Compound & Symmetry & Functional & Average volume per atom [A^3/atom] \\
\hline
La6MgSn & P4/mmm & r²SCAN & 33.0 \\